Calculated properties

When a surface Hf atom (bonded to 6 O, and to F of the adsorbate; 3.7 Å below the adsorbate-free surface's top heavy atom) beside intact adsorbed MoF6 on amorphous HfO2 with 6.7 F per nm² (coverage 0.84 per nm²) is calculated with PBEsol ΔSCF on r2SCAN+rVV10 geometries (remark: its lab check passed, but had no case like this; one small patch, and a learned potential made the glass; the surface is metastable, as it has a lower form; its calibration, in a metal, may not carry over; a bond of the surface opens; less sure for a transition metal in a compound), the core-level Hf 4f7/2 binding energy (from the vacuum level of the adsorbate-free surface, calibrated to one measured line) is 21.82 eV.

When a Hf atom (in C9H17HfN2; bonded to 2 N and 5 C, and to F of the surface) of reacted HfCp(NMe2)3 (split into C9H17FHfN2 (with F from the slab, with no bond to the surface) and C2H6N (on Si)) on Si(100)-(2×1), with one F on each dimer atom (coverage 0.85 per nm²) is calculated with r2SCAN ΔSCF on r2SCAN+rVV10 geometries (remark: its lab check passed, but had no case like this; its calibration, in a metal, may not carry over; other products may be lower; less sure for a transition metal in a compound), the core-level Hf 4f7/2 binding energy (from the vacuum level of the adsorbate-free surface, calibrated to one measured line) is 21.50 eV.

We ran PBEsol ΔSCF on r2SCAN+rVV10 geometries on a Hf atom (bonded to 4 Cl, and to 2 O of the surface) of intact adsorbed HfCl4 on Ge(100)-2×1 surface saturated with H–Ge–Ge–OH dimers, all oriented the same way within a row (coverage 0.78 × 10¹⁴ cm⁻²) (remark: its lab check passed, but had no case like this; its calibration, in a metal, may not carry over; at best metastable, as a reacted form is lower; less sure, as electrons probably drifted into a level that the hole pulls down; less sure for a transition metal in a compound) and found that its core-level Hf 4f7/2 binding energy (from the vacuum level of the adsorbate-free surface, calibrated to one measured line) is 21.15 eV.

When a Hf atom (in C4H13HfO4; bonded to 4 O, and to 2 O of the surface) of reacted Hf(OMe)4 (turned into C4H13HfO4 (with H from the slab, on O)) on TMS-silylated amorphous SiO2 with 2.1 O-SiMe3 and 2.1 OH per nm² (coverage 0.69 × 10¹⁴ cm⁻²) is calculated with PBEsol ΔSCF on r2SCAN+rVV10 geometries (remark: its lab check passed, but had no case like this; one small patch, and a learned potential made the glass; the surface is metastable, as it has a lower form; its calibration, in a metal, may not carry over; other products may be lower; less sure for a transition metal in a compound), the core-level Hf 4f7/2 binding energy (from the vacuum level of the adsorbate-free surface, calibrated to one measured line) is 20.42 eV.